Calculated properties

## CoPd2Si6 (I4/mmm)
PBE results
atomic volume: 15.0 Å³ per atom